chlorine-passivated germanium (110) surface, reaction P(SiH3)3(g) + Cl* → P(SiH3)2* + SiH3Cl(g) (exchange with a surface group; the two bonds swap partners) at a surface Ge atom, periodic surface cell, 1.36 nm²
functional: r2SCAN+rVV10
remark: includes the strain of a crowded layer
P-Ge bond length of the newly formed bond in the product: 2.38 angstrom